DFT results

When an O atom (neighbours In at 2.08 Å (which has 5 O), In at 2.09 Å (4 O), In at 2.18 Å (6 O); 2.61 Å from the defect) at an O vacancy (charge 0; the missing O was bonded to 3 In and 1 Zn; nearest metals In at 1.7 Å, Zn at 1.9 Å, In at 2.5 Å, In at 2.6 Å and In at 3.2 Å) in amorphous In-Ga-Zn oxide (In:Ga:Zn = 2:1:3) (1 eV broadening, energy scale calibrated to ZnO's measured peak) is calculated with r2SCAN with a full core hole (remark: such values missed their lab check; a learned potential made the glass; includes a lasting rearrangement of the glass), the O K-edge XANES onset energy at σ = 0.25 Mb is 530.70 eV, the intensity-weighted mean energy of the O K-edge absorption (528–548 eV) is 538.54 eV, the O K-edge XANES peak energy (peak 1 of 3) is 533.0 eV, the O K-edge photoabsorption peak location (no. 2 of 3) is 537.7 eV and the position of the 3rd of 3 oxygen K-edge X-ray absorption peaks is 539.3 eV.
When an O atom (neighbours Ga at 1.80 Å (which has 4 O), Ga at 1.84 Å (4 O), Ga at 2.10 Å (5 O); 2.5 Å from the defect) at an O vacancy (charge 0; the missing O was bonded to 4 Ga; nearest metals Ga at 1.2 Å, Ga at 1.7 Å, Ga at 2.2 Å, Ga at 2.5 Å and Ga at 3.5 Å) in Ga₂O₃ (amorphous) (broadened by 1 eV, energy scale aligned to the experimental peak of ZnO) is calculated with r2SCAN with a full core hole (remark: such values missed their lab check; a learned potential made the glass), the O K-edge XANES onset energy at σ = 0.25 Mb is 532.49 eV, the intensity-weighted mean energy of the O K-edge absorption (528–548 eV) is 538.87 eV, the O K-edge XANES peak energy (peak 1 of 4) is 533.8 eV, the O K-edge photoabsorption peak location (no. 2 of 4) is 536.7 eV, the position of the 3rd of 4 oxygen K-edge X-ray absorption peaks is 543.3 eV and the O K-edge XANES peak energy (peak 4 of 4) is 546.7 eV.
We ran LAK with a full core hole on r2SCAN geometries on an O atom (neighbours In at 2.06 Å (which has 5 O), In at 2.11 Å (5 O), In at 2.15 Å (5 O)) in amorphous In-Ga-Zn-O (In:Ga:Zn = 10:1:1) (quenched sample no. 5, free of defects, convolved with a 1 eV broadening function, energies calibrated on the observed peak of ZnO) (remark: such values missed their lab check; a learned potential made the glass) and found that its O K-edge XANES onset energy at σ = 0.25 Mb is 530.96 eV, its intensity-weighted mean energy of the O K-edge absorption (528–548 eV) is 538.36 eV, its O K-edge XANES peak energy (peak 1 of 2) is 533.5 eV and its O K-edge photoabsorption peak location (no. 2 of 2) is 538.4 eV.
When an O atom (neighbours Zn at 1.97 Å (which has 4 O), Zn at 1.98 Å (4 O), Zn at 1.99 Å (4 O), In at 2.10 Å (5 O); 3.58 Å from the defect) at an O vacancy (charge +2; the missing O was bonded to 1 In and 2 Zn; nearest metals In at 2.1 Å, Zn at 2.3 Å, Zn at 2.4 Å, Zn at 3.1 Å and Zn at 3.1 Å) in amorphous In-Zn oxide (In:Zn = 1:5) (1 eV broadening, energy scale calibrated to ZnO's measured peak) is calculated with r2SCAN with half a core hole (remark: such values missed their lab check; a learned potential made the glass), the O K-edge XANES onset energy at σ = 0.25 Mb is 531.76 eV, the intensity-weighted mean energy of the O K-edge absorption (528–548 eV) is 538.90 eV, the O K-edge XANES peak energy (peak 1 of 2) is 533.9 eV and the O K-edge photoabsorption peak location (no. 2 of 2) is 538.1 eV.
When an O atom (neighbours Ga at 1.84 Å (which has 4 O), Ga at 2.05 Å (5 O), In at 2.21 Å (6 O), In at 2.43 Å (6 O); 2.68 Å from the defect) at an O vacancy (charge 0; the missing O was bonded to 1 In and 2 Ga; nearest metals Ga at 1.5 Å, In at 2.1 Å, Ga at 2.1 Å, In at 3.0 Å and In at 3.5 Å) in In-Ga-O in the amorphous phase (In:Ga at. ratio 2:1) (broadened by 1 eV, energy scale aligned to the experimental peak of ZnO) is calculated with r2SCAN with a full core hole (remark: such values missed their lab check; a learned potential made the glass), the O K-edge XANES onset energy at σ = 0.25 Mb is 532.23 eV, the intensity-weighted mean energy of the O K-edge absorption (528–548 eV) is 538.28 eV, the O K-edge XANES peak energy (peak 1 of 2) is 534.3 eV and the O K-edge photoabsorption peak location (no. 2 of 2) is 540.8 eV.
We ran r2SCAN with a full core hole on an O atom (neighbours Zn at 1.96 Å (which has 4 O), Zn at 1.98 Å (4 O), Zn at 1.99 Å (4 O), In at 2.09 Å (5 O)) in In-Zn-O in the amorphous phase (In:Zn at. ratio 1:2) (quenched sample no. 4, free of defects, convolved with a 1 eV broadening function, energies calibrated on the observed peak of ZnO) (remark: such values missed their lab check; a learned potential made the glass) and found that its O K-edge XANES onset energy at σ = 0.25 Mb is 532.01 eV, its intensity-weighted mean energy of the O K-edge absorption (528–548 eV) is 538.65 eV, its O K-edge XANES peak energy (peak 1 of 3) is 535.1 eV, its O K-edge photoabsorption peak location (no. 2 of 3) is 537.7 eV and its position of the 3rd of 3 oxygen K-edge X-ray absorption peaks is 540.0 eV.
We ran LAK with a full core hole on r2SCAN geometries on an O atom (neighbours Ga at 1.84 Å (which has 4 O), Ga at 1.89 Å (4 O), Zn at 2.03 Å (4 O)) in Ga-Zn-O in the amorphous phase (Ga:Zn at. ratio 1:1) (quenched sample no. 8, free of defects, convolved with a 1 eV broadening function, energies calibrated on the observed peak of ZnO) (remark: such values missed their lab check; a learned potential made the glass) and found that its O K-edge XANES onset energy at σ = 0.25 Mb is 532.50 eV, its intensity-weighted mean energy of the O K-edge absorption (528–548 eV) is 538.53 eV, its O K-edge XANES peak energy (peak 1 of 3) is 534.5 eV, its O K-edge photoabsorption peak location (no. 2 of 3) is 537.4 eV and its position of the 3rd of 3 oxygen K-edge X-ray absorption peaks is 542.4 eV.
We ran r2SCAN with a full core hole on an O atom (neighbours Ga at 1.98 Å (which has 4 O), In at 2.15 Å (5 O), In at 2.22 Å (5 O), In at 2.27 Å (5 O); 2.7 Å from the defect) at an O vacancy (charge 0; the missing O was bonded to 4 In; nearest metals In at 1.5 Å, In at 2.2 Å, In at 2.2 Å, In at 2.5 Å and In at 3.7 Å) in In-Ga-O in the amorphous phase (In:Ga at. ratio 3:1) (broadened by 1 eV, energy scale aligned to the experimental peak of ZnO) (remark: such values missed their lab check; a learned potential made the glass) and found that its O K-edge XANES onset energy at σ = 0.25 Mb is 531.39 eV, its intensity-weighted mean energy of the O K-edge absorption (528–548 eV) is 538.17 eV, its O K-edge XANES peak energy (peak 1 of 2) is 533.3 eV and its O K-edge photoabsorption peak location (no. 2 of 2) is 536.5 eV.
We ran r2SCAN with a full core hole on an O atom (neighbours Ga at 1.88 Å (which has 4 O), Zn at 1.93 Å (4 O), Zn at 2.00 Å (4 O), In at 2.39 Å (6 O)) in amorphous In-Ga-Zn-O (In:Ga:Zn = 4:1:1) (quenched sample no. 7, free of defects, convolved with a 1 eV broadening function, energies calibrated on the observed peak of ZnO) (remark: such values missed their lab check; a learned potential made the glass) and found that its O K-edge XANES onset energy at σ = 0.25 Mb is 532.46 eV, its intensity-weighted mean energy of the O K-edge absorption (528–548 eV) is 538.56 eV, its O K-edge XANES peak energy (peak 1 of 3) is 534.6 eV, its O K-edge photoabsorption peak location (no. 2 of 3) is 537.0 eV and its position of the 3rd of 3 oxygen K-edge X-ray absorption peaks is 544.9 eV.
When an O atom (of a hydroxyl; neighbours In at 2.13 Å (which has 5 O), Zn at 2.25 Å (4 O), In at 2.28 Å (6 O); H at 1.018 Å; 1.02 Å from the defect) at interstitial H (charge +1; as a hydroxyl; nearest metals In at 2.5 Å, In at 2.6 Å, Zn at 2.7 Å, In at 2.8 Å and Zn at 2.9 Å) in amorphous In-Zn oxide (In:Zn = 2:1) (1 eV broadening, energy scale calibrated to ZnO's measured peak) is calculated with r2SCAN with half a core hole (remark: such values missed their lab check; a learned potential made the glass), the O K-edge XANES onset energy at σ = 0.25 Mb is 532.76 eV, the intensity-weighted mean energy of the O K-edge absorption (528–548 eV) is 539.92 eV, the O K-edge XANES peak energy (peak 1 of 2) is 534.8 eV and the O K-edge photoabsorption peak location (no. 2 of 2) is 540.8 eV.
We ran r2SCAN with a full core hole on an O atom (neighbours Ga at 1.96 Å (which has 5 O), Zn at 2.06 Å (5 O), In at 2.11 Å (5 O), In at 2.32 Å (5 O); 2.42 Å from the defect) at an O vacancy (charge +2; the missing O was bonded to 2 In, 1 Ga and 1 Zn; nearest metals In at 2.1 Å, Ga at 2.2 Å, In at 2.3 Å, Zn at 2.6 Å and In at 3.2 Å) in amorphous In-Ga-Zn-O (In:Ga:Zn = 2:3:1) (broadened by 1 eV, energy scale aligned to the experimental peak of ZnO) (remark: such values missed their lab check; a learned potential made the glass) and found that its O K-edge XANES onset energy at σ = 0.25 Mb is 531.90 eV, its intensity-weighted mean energy of the O K-edge absorption (528–548 eV) is 538.37 eV, its O K-edge XANES peak energy (peak 1 of 2) is 535.0 eV and its O K-edge photoabsorption peak location (no. 2 of 2) is 537.5 eV.
When an O atom (neighbours Ga at 1.94 Å (which has 4 O), Zn at 2.00 Å (4 O), Zn at 2.02 Å (3 O), Zn at 2.04 Å (4 O); 2.5 Å from the defect) at an O vacancy (charge 0; the missing O was bonded to 2 In and 2 Zn; nearest metals Zn at 1.6 Å, In at 1.9 Å, In at 2.4 Å, Zn at 2.6 Å and Ga at 3.3 Å) in amorphous In-Ga-Zn-O (In:Ga:Zn = 1:1:2) (broadened by 1 eV, energy scale aligned to the experimental peak of ZnO) is calculated with r2SCAN with a full core hole (remark: such values missed their lab check; a learned potential made the glass), the O K-edge XANES onset energy at σ = 0.25 Mb is 532.45 eV, the intensity-weighted mean energy of the O K-edge absorption (528–548 eV) is 538.57 eV, the O K-edge XANES peak energy (peak 1 of 2) is 534.5 eV and the O K-edge photoabsorption peak location (no. 2 of 2) is 544.8 eV.
We ran LAK with a full core hole on r2SCAN geometries on an O atom (of a hydroxyl; neighbours In at 2.09 Å (which has 5 O), In at 2.18 Å (5 O); H at 0.968 Å; 0.97 Å from the defect) at interstitial H (charge +1; as a hydroxyl; nearest metals In at 2.5 Å, In at 2.6 Å, Ga at 2.9 Å, In at 3.2 Å and In at 3.5 Å) in amorphous InGaZnO4 of low density (5.53 g/cm³) (1 eV broadening, energy scale calibrated to ZnO's measured peak) (remark: such values missed their lab check; a learned potential made the glass) and found that its O K-edge XANES onset energy at σ = 0.25 Mb is 532.95 eV, its intensity-weighted mean energy of the O K-edge absorption (528–548 eV) is 539.11 eV, its O K-edge XANES peak energy (peak 1 of 3) is 534.9 eV, its O K-edge photoabsorption peak location (no. 2 of 3) is 538.5 eV and its position of the 3rd of 3 oxygen K-edge X-ray absorption peaks is 541.9 eV.
When an O atom (of a hydroxyl; neighbours Ga at 1.97 Å (which has 4 O), Zn at 1.98 Å (4 O); H at 0.979 Å; 0.98 Å from the defect) at interstitial H (charge +1; as a hydroxyl; nearest metals Zn at 2.3 Å, Ga at 2.4 Å, Ga at 2.8 Å, Zn at 3.0 Å and Zn at 3.1 Å) in Ga-Zn-O in the amorphous phase (Ga:Zn at. ratio 1:2) (broadened by 1 eV, energy scale aligned to the experimental peak of ZnO) is calculated with LAK with a full core hole on r2SCAN geometries (remark: such values missed their lab check; a learned potential made the glass; includes a lasting rearrangement of the glass), the O K-edge XANES onset energy at σ = 0.25 Mb is 534.07 eV, the intensity-weighted mean energy of the O K-edge absorption (528–548 eV) is 539.12 eV and the photon energy hν of the single maximum in the O K-edge photoabsorption cross-section is 536.7 eV.
When an O atom (neighbours Ga at 1.82 Å (which has 4 O), Ga at 1.84 Å (4 O), Ga at 2.11 Å (5 O)) in amorphous In-Ga-Zn-O (In:Ga:Zn = 1:4:1) (quenched sample no. 2, free of defects, convolved with a 1 eV broadening function, energies calibrated on the observed peak of ZnO) is calculated with r2SCAN with a full core hole (remark: such values missed their lab check; a learned potential made the glass), the O K-edge XANES onset energy at σ = 0.25 Mb is 532.35 eV, the intensity-weighted mean energy of the O K-edge absorption (528–548 eV) is 538.60 eV, the O K-edge XANES peak energy (peak 1 of 2) is 534.2 eV and the O K-edge photoabsorption peak location (no. 2 of 2) is 538.2 eV.
We ran r2SCAN with a full core hole on an O atom (neighbours Ga at 1.86 Å (which has 4 O), Ga at 1.87 Å (4 O), Ga at 2.13 Å (5 O)) in In-Ga-O in the amorphous phase (In:Ga at. ratio 1:5) (quenched sample no. 3, free of defects, convolved with a 1 eV broadening function, energies calibrated on the observed peak of ZnO) (remark: such values missed their lab check; a learned potential made the glass) and found that its O K-edge XANES onset energy at σ = 0.25 Mb is 532.36 eV, its intensity-weighted mean energy of the O K-edge absorption (528–548 eV) is 538.72 eV, its O K-edge XANES peak energy (peak 1 of 4) is 534.4 eV, its O K-edge photoabsorption peak location (no. 2 of 4) is 537.0 eV, its position of the 3rd of 4 oxygen K-edge X-ray absorption peaks is 538.5 eV and its O K-edge XANES peak energy (peak 4 of 4) is 540.1 eV.
We ran r2SCAN with half a core hole on an O atom (neighbours Ga at 2.01 Å (which has 5 O), In at 2.12 Å (5 O), In at 2.16 Å (5 O), In at 2.32 Å (5 O); 2.4 Å from the defect) at an O vacancy (charge +2; the missing O was bonded to 1 In and 2 Ga; nearest metals Ga at 1.9 Å, Ga at 2.1 Å, In at 2.4 Å, In at 3.4 Å and In at 3.6 Å) in In-Ga-O in the amorphous phase (In:Ga at. ratio 1:1) (broadened by 1 eV, energy scale aligned to the experimental peak of ZnO) (remark: such values missed their lab check; a learned potential made the glass) and found that its O K-edge XANES onset energy at σ = 0.25 Mb is 531.96 eV, its intensity-weighted mean energy of the O K-edge absorption (528–548 eV) is 538.53 eV, its O K-edge XANES peak energy (peak 1 of 3) is 533.5 eV, its O K-edge photoabsorption peak location (no. 2 of 3) is 538.5 eV and its position of the 3rd of 3 oxygen K-edge X-ray absorption peaks is 544.8 eV.
We ran r2SCAN with half a core hole on an O atom (neighbours Ga at 1.90 Å (which has 4 O), Ga at 1.95 Å (5 O), Ga at 2.01 Å (5 O), Zn at 2.03 Å (5 O)) in Ga-Zn-O in the amorphous phase (Ga:Zn at. ratio 5:1) (quenched sample no. 1, free of defects, convolved with a 1 eV broadening function, energies calibrated on the observed peak of ZnO) (remark: such values missed their lab check; a learned potential made the glass) and found that its O K-edge XANES onset energy at σ = 0.25 Mb is 533.49 eV, its intensity-weighted mean energy of the O K-edge absorption (528–548 eV) is 539.54 eV, its O K-edge XANES peak energy (peak 1 of 3) is 535.5 eV, its O K-edge photoabsorption peak location (no. 2 of 3) is 537.8 eV and its position of the 3rd of 3 oxygen K-edge X-ray absorption peaks is 540.6 eV.
We ran r2SCAN with half a core hole on an O atom (neighbours Ga at 1.88 Å (which has 4 O), Ga at 1.90 Å (4 O), Ga at 1.92 Å (5 O)) in Ga-Zn-O in the amorphous phase (Ga:Zn at. ratio 2:1) (quenched sample no. 6, free of defects, convolved with a 1 eV broadening function, energies calibrated on the observed peak of ZnO) (remark: such values missed their lab check; a learned potential made the glass) and found that its O K-edge XANES onset energy at σ = 0.25 Mb is 533.02 eV, its intensity-weighted mean energy of the O K-edge absorption (528–548 eV) is 539.21 eV, its O K-edge XANES peak energy (peak 1 of 2) is 536.3 eV and its O K-edge photoabsorption peak location (no. 2 of 2) is 539.1 eV.
We ran r2SCAN with a full core hole on an O atom (neighbours Zn at 2.06 Å (which has 4 O), In at 2.13 Å (5 O), In at 2.13 Å (5 O), In at 2.19 Å (6 O)) in amorphous In-Ga-Zn-O (In:Ga:Zn = 2:2:1) (quenched sample no. 5, free of defects, convolved with a 1 eV broadening function, energies calibrated on the observed peak of ZnO) (remark: such values missed their lab check; a learned potential made the glass) and found that its O K-edge XANES onset energy at σ = 0.25 Mb is 531.80 eV, its intensity-weighted mean energy of the O K-edge absorption (528–548 eV) is 538.24 eV, its O K-edge XANES peak energy (peak 1 of 2) is 533.3 eV and its O K-edge photoabsorption peak location (no. 2 of 2) is 536.3 eV.
When an O atom (neighbours Ga at 1.80 Å (which has 4 O), Zn at 2.08 Å (4 O), In at 2.12 Å (5 O)) in amorphous In-Ga-Zn-O (In:Ga:Zn = 4:2:3) (quenched sample no. 6, free of defects, convolved with a 1 eV broadening function, energies calibrated on the observed peak of ZnO) is calculated with LAK with a full core hole on r2SCAN geometries (remark: such values missed their lab check; a learned potential made the glass), the O K-edge XANES onset energy at σ = 0.25 Mb is 531.91 eV, the intensity-weighted mean energy of the O K-edge absorption (528–548 eV) is 538.35 eV, the O K-edge XANES peak energy (peak 1 of 2) is 534.3 eV and the O K-edge photoabsorption peak location (no. 2 of 2) is 543.4 eV.
When an O atom (neighbours Zn at 1.92 Å (which has 4 O), Zn at 2.03 Å (5 O), Zn at 2.08 Å (4 O), In at 2.24 Å (6 O)) in amorphous In-Ga-Zn oxide (In:Ga:Zn = 1:3:6) (defect-free, quenched sample 5, 1 eV broadening, energy scale calibrated to ZnO's measured peak) is calculated with LAK with a full core hole on r2SCAN geometries (remark: such values missed their lab check; a learned potential made the glass), the O K-edge XANES onset energy at σ = 0.25 Mb is 531.82 eV, the intensity-weighted mean energy of the O K-edge absorption (528–548 eV) is 538.30 eV, the O K-edge XANES peak energy (peak 1 of 2) is 533.9 eV and the O K-edge photoabsorption peak location (no. 2 of 2) is 537.9 eV.
We ran LAK with a full core hole on r2SCAN geometries on an O atom (of a hydroxyl; neighbours Zn at 1.98 Å (which has 4 O), Zn at 2.12 Å (5 O), In at 2.21 Å (6 O); H at 1.026 Å; 1.03 Å from the defect) at interstitial H (charge +1; as a hydroxyl; nearest metals Zn at 2.5 Å, Zn at 2.5 Å, In at 2.7 Å, In at 2.7 Å and In at 2.8 Å) in In-Zn-O in the amorphous phase (In:Zn at. ratio 5:1) (broadened by 1 eV, energy scale aligned to the experimental peak of ZnO) (remark: such values missed their lab check; a learned potential made the glass) and found that its O K-edge XANES onset energy at σ = 0.25 Mb is 533.46 eV, its intensity-weighted mean energy of the O K-edge absorption (528–548 eV) is 539.56 eV and its photon energy hν of the single maximum in the O K-edge photoabsorption cross-section is 540.3 eV.
When an O atom (neighbours Ga at 1.85 Å (which has 4 O), Zn at 2.06 Å (4 O), In at 2.08 Å (5 O)) in amorphous In-Ga-Zn-O (In:Ga:Zn = 3:1:2) (quenched sample no. 6, free of defects, convolved with a 1 eV broadening function, energies calibrated on the observed peak of ZnO) is calculated with r2SCAN with a full core hole (remark: such values missed their lab check; a learned potential made the glass), the O K-edge XANES onset energy at σ = 0.25 Mb is 531.72 eV, the intensity-weighted mean energy of the O K-edge absorption (528–548 eV) is 538.37 eV and the photon energy hν of the single maximum in the O K-edge photoabsorption cross-section is 534.3 eV.
We ran r2SCAN with a full core hole on an O atom (neighbours Ga at 1.87 Å (which has 4 O), Zn at 1.91 Å (3 O), In at 2.18 Å (5 O), In at 2.48 Å (6 O); 2.47 Å from the defect) at an O vacancy (charge +2; the missing O was bonded to 2 In, 1 Ga and 1 Zn; nearest metals In at 2.3 Å, In at 2.3 Å, Ga at 2.3 Å, Zn at 2.4 Å and Ga at 3.6 Å) in amorphous In-Ga-Zn-O (In:Ga:Zn = 3:2:1) (broadened by 1 eV, energy scale aligned to the experimental peak of ZnO) (remark: such values missed their lab check; a learned potential made the glass; includes a lasting rearrangement of the glass) and found that its O K-edge XANES onset energy at σ = 0.25 Mb is 532.62 eV, its intensity-weighted mean energy of the O K-edge absorption (528–548 eV) is 538.36 eV, its O K-edge XANES peak energy (peak 1 of 2) is 534.7 eV and its O K-edge photoabsorption peak location (no. 2 of 2) is 538.4 eV.
When an O atom (neighbours Zn at 2.02 Å (which has 4 O), Zn at 2.03 Å (4 O), In at 2.20 Å (5 O), In at 2.24 Å (6 O)) in In-Zn-O in the amorphous phase (In:Zn at. ratio 1:3) (quenched sample no. 6, free of defects, convolved with a 1 eV broadening function, energies calibrated on the observed peak of ZnO) is calculated with LAK with a full core hole on r2SCAN geometries (remark: such values missed their lab check; a learned potential made the glass), the O K-edge XANES onset energy at σ = 0.25 Mb is 531.43 eV, the intensity-weighted mean energy of the O K-edge absorption (528–548 eV) is 538.27 eV, the O K-edge XANES peak energy (peak 1 of 4) is 533.2 eV, the O K-edge photoabsorption peak location (no. 2 of 4) is 535.1 eV, the position of the 3rd of 4 oxygen K-edge X-ray absorption peaks is 537.9 eV and the O K-edge XANES peak energy (peak 4 of 4) is 544.7 eV.
We ran r2SCAN with a full core hole on an O atom (neighbours Zn at 1.90 Å (which has 3 O), Zn at 1.93 Å (3 O), Zn at 1.95 Å (5 O), Zn at 2.04 Å (5 O)) in amorphous Ga-Zn oxide (Ga:Zn = 1:5) (defect-free, quenched sample 2, 1 eV broadening, energy scale calibrated to ZnO's measured peak) (remark: such values missed their lab check; a learned potential made the glass) and found that its O K-edge XANES onset energy at σ = 0.25 Mb is 532.04 eV, its intensity-weighted mean energy of the O K-edge absorption (528–548 eV) is 538.74 eV, its O K-edge XANES peak energy (peak 1 of 4) is 533.2 eV, its O K-edge photoabsorption peak location (no. 2 of 4) is 536.4 eV, its position of the 3rd of 4 oxygen K-edge X-ray absorption peaks is 541.5 eV and its O K-edge XANES peak energy (peak 4 of 4) is 545.5 eV.
We ran LAK with a full core hole on r2SCAN geometries on an O atom (neighbours Ga at 1.89 Å (which has 5 O), Ga at 1.90 Å (4 O), Zn at 1.95 Å (4 O), Zn at 2.32 Å (5 O)) in amorphous In-Ga-Zn-O (In:Ga:Zn = 1:3:2) (quenched sample no. 6, free of defects, convolved with a 1 eV broadening function, energies calibrated on the observed peak of ZnO) (remark: such values missed their lab check; a learned potential made the glass) and found that its O K-edge XANES onset energy at σ = 0.25 Mb is 532.84 eV, its intensity-weighted mean energy of the O K-edge absorption (528–548 eV) is 538.57 eV and its photon energy hν of the single maximum in the O K-edge photoabsorption cross-section is 535.4 eV.
When an O atom (neighbours Zn at 1.92 Å (which has 4 O), Zn at 2.06 Å (4 O), In at 2.13 Å (5 O), In at 2.37 Å (6 O); 2.03 Å from the defect) at an O vacancy (charge +2; the missing O was bonded to 1 In and 3 Zn; nearest metals Zn at 2.2 Å, In at 2.2 Å, Zn at 2.3 Å, Zn at 2.3 Å and In at 2.8 Å) in amorphous In-Ga-Zn-O (In:Ga:Zn = 5:1:3) (broadened by 1 eV, energy scale aligned to the experimental peak of ZnO) is calculated with LAK with a full core hole on r2SCAN geometries (remark: such values missed their lab check; a learned potential made the glass), the O K-edge XANES onset energy at σ = 0.25 Mb is 531.58 eV, the intensity-weighted mean energy of the O K-edge absorption (528–548 eV) is 538.13 eV, the O K-edge XANES peak energy (peak 1 of 4) is 533.6 eV, the O K-edge photoabsorption peak location (no. 2 of 4) is 536.6 eV, the position of the 3rd of 4 oxygen K-edge X-ray absorption peaks is 540.5 eV and the O K-edge XANES peak energy (peak 4 of 4) is 543.3 eV.
When a random O atom in amorphous In-Ga-Zn-O (In:Ga:Zn = 2:1:2) (defect-free) is calculated with r2SCAN with half a core hole (remark: such values missed their lab check; a learned potential made the glass), the average O K-edge XAS onset for the 3 atoms with 2 In and 2 Ga nearest neighbors (σ_abs = 0.25 Mb, 1 eV broadening, calibrated against the measured peak of ZnO) is 532.18 eV, the ⟨E_onset⟩ of the O K edge (mean of 5 sites coordinated to 2 In + 1 Ga + 1 Zn, σ_abs = 0.25 Mb, broadening 1 eV, aligned to exp. ZnO peak) is 531.90 eV, the average O K-edge XAS onset for the 8 atoms with 2 In and 2 Zn nearest neighbors (σ_abs = 0.25 Mb, 1 eV broadening, calibrated against the measured peak of ZnO) is 531.65 eV, the average O K-edge XAS onset for the 7 atoms with 3 In and 1 Zn nearest neighbors (σ_abs = 0.25 Mb, 1 eV broadening, calibrated against the measured peak of ZnO) is 531.34 eV, the ⟨E_onset⟩ of the O K edge (mean of 6 sites coordinated to 1 In + 1 Ga + 1 Zn, σ_abs = 0.25 Mb, broadening 1 eV, aligned to exp. ZnO peak) is 531.93 eV and the ⟨E_onset⟩ of the O K edge (mean of 3 sites coordinated to 1 In + 1 Ga + 2 Zn, σ_abs = 0.25 Mb, broadening 1 eV, aligned to exp. ZnO peak) is 532.02 eV.
We ran r2SCAN with half a core hole on an O atom (neighbours Ga at 1.84 Å (which has 5 O), Ga at 1.88 Å (5 O), In at 2.04 Å (5 O)) in In-Ga-O in the amorphous phase (In:Ga at. ratio 1:2) (quenched sample no. 1, free of defects, convolved with a 1 eV broadening function, energies calibrated on the observed peak of ZnO) (remark: such values missed their lab check; a learned potential made the glass) and found that its O K-edge XANES onset energy at σ = 0.25 Mb is 531.96 eV, its intensity-weighted mean energy of the O K-edge absorption (528–548 eV) is 539.67 eV, its O K-edge XANES peak energy (peak 1 of 3) is 533.5 eV, its O K-edge photoabsorption peak location (no. 2 of 3) is 540.7 eV and its position of the 3rd of 3 oxygen K-edge X-ray absorption peaks is 544.7 eV.
When an O atom (neighbours Ga at 1.84 Å (which has 4 O), Ga at 1.86 Å (4 O), In at 2.13 Å (5 O); 2.41 Å from the defect) at an O vacancy (charge +2; the missing O was bonded to 2 In and 1 Ga; nearest metals Ga at 2.1 Å, In at 2.2 Å, In at 2.3 Å, In at 3.1 Å and Zn at 3.4 Å) in amorphous In-Ga-Zn oxide (In:Ga:Zn = 3:1:1) (1 eV broadening, energy scale calibrated to ZnO's measured peak) is calculated with r2SCAN with half a core hole (remark: such values missed their lab check; a learned potential made the glass), the O K-edge XANES onset energy at σ = 0.25 Mb is 532.48 eV, the intensity-weighted mean energy of the O K-edge absorption (528–548 eV) is 538.95 eV and the photon energy hν of the single maximum in the O K-edge photoabsorption cross-section is 536.9 eV.